First-principles data

the gas-phase reaction HfCl4 + Si(OH)2(OSiH3)2 → Hf(OSi(OH)(OSiH3)2)Cl3 + HCl, second reactant: a molecular model of a geminal silanol; surface modeled: silica; ωB97X-D3(BJ) (remark: another of the model's groups binds in the highest saddle, which may lie too low); entropy of activation at 298 K with respect to the free reactants (singlet channel, 1 bar standard state) -205.7 J/(mol K); ZPE contribution to ΔH‡ relative to the separated reactants on the singlet surface -5.6 kJ mol⁻¹
clean m-HfO$_{2}$(-111), O atom (bonded to C, and to Hf of the surface) of intact adsorbed acetic acid, adsorbed at a surface density of 0.76 × 10¹⁴ per cm²; r2SCAN ΔSCF on r2SCAN+rVV10 geometries (remark: not checked against measurements; at best metastable, as a reacted form is lower); O 1s core-electron binding energy shift (ΔCEBE) relative to O bound to C in an isolated AcOH molecule -1.92 eV; initial-state contribution to the oxygen 1s chemical shift from oxygen bonded to carbon in AcOH vapour 0.06 eV; final-state contribution to the O 1s core-level shift relative to O bonded to C in gas-phase AcOH -1.98 eV
single Sn atom on Se-deficient freestanding monolayer 1T-HfSe$_{2}$, one Se atom removed from the top surface, binding site reached from above the sheet; r2SCAN+rVV10 (remark: the spin state depends on the k-mesh); μ_Sn (Hirshfeld) 0.01 μB; net magnetic moment (spin) 2 μB
polar orthorhombic (Pca21) Hf0.5Zr0.5O2 with Al on 6.25% of the cation sites, compensating vacancies on 1.56% of the O sites and uncompensated vacancies on 3.12% of the O sites, stress-free, one quasi-random Hf15Zr15Al2O61 cell, single domain, axis 1 the long one and 3 along the polarization as counted from fluorite; DFT-HSE06 (remark: not checked against measurements); d33,f (clamped film, along c) -3.81 pm/V
isolated neutral Mn–Au atom pair, pair energy minus the sum of the isolated-atom energies, lowest state found; scalar-relativistic ωB97M-V (remark: not checked against measurements); two-body interaction energy at 0.7 Å separation 744.6 eV; two-body interaction energy at 0.8 Å separation 428.4 eV; two-body interaction energy at 0.9 Å separation 256.6 eV; two-body interaction energy at 1 Å separation 158.4 eV; two-body interaction energy at 1.1 Å separation 100.1 eV; two-body interaction energy at 1.2 Å separation 64.89 eV
amorphous SiO$_{2}$ surface bearing 4.1 OH per square nanometer, etch step (*O)3SiF + HCOOH(g) → (*O)2SiF(OCHO) + *OH (HCOOH breaking the Si-O back bond), reacting Si: initial d(Si-F) = 1.59 Å, d(Si-O) = 1.60, 1.61, 1.63 Å, 1.63 Å bond broken, 1.45 nm² supercell; r2SCAN+rVV10 (remark: one patch of a glass that a learned potential made; one site of one small amorphous model; the reference surface relaxed to a lower form; the surface is metastable, as it has a lower form; charges from the smooth valence density); net atomic charge of the reacting Si in the TS from Bader analysis 3.25 e; net atomic charge of the reacting H in the TS from Bader analysis 0.68 e
clean tungsten (110) surface, reaction [C5H4N]* + Hf(OtBu)4 → OtBu* + [C5H4N]Hf(OtBu)3* (Hf(OtBu)4 = tetrakis(tert-butoxo)hafnium) at a full inhibitor layer of pyridine (bound by pyridine → C5H4N* + ½ H2; 4.7 per nm²), less one molecule per cell,, in-plane cell area 1.48 nm², pressure of the gas 10 Pa; transition-state theory on r2SCAN+rVV10 (remark: not checked against measurements; from a constrained structure, not a true saddle; the final products' energy is unknown; with estimated vibrations); common logarithm of the net per-site reaction rate in s⁻¹ at 150 °C, competition from other reactions ignored -35.8; common logarithm of the net per-site reaction rate in s⁻¹ at 250 °C, competition from other reactions ignored -30.3; common logarithm of the net per-site reaction rate in s⁻¹ at 350 °C, competition from other reactions ignored -26.6
In-Ga-Zn oxide (amorphous, 2:1:3 metal atomic ratio), In atom (with a share of the trapped electrons; neighbours O at 2.09, 2.14, 2.26 and 2.62 Å; nearest metal Ga at 2.63 Å; 2.09 Å from the defect) at an O vacancy holding one H (charge -1; as H on metal; the missing O was bonded to 2 In, 1 Ga and 1 Zn; nearest metals In at 2.1 Å, Zn at 2.1 Å, Ga at 2.1 Å, In at 2.2 Å and Zn at 3.3 Å); HSE06 on r2SCAN geometries (remark: such values missed their lab check, which had only other elements; a learned potential made the glass; metals trap two of the electrons, and in HSE06 such forms are almost never as stable as charge +1; includes a lasting rearrangement of the glass; the sign means little, as η is near 1); QCC C_Q for In-115 -336 MHz; quadrupolar asymmetry parameter η$_{Q}$ 0.95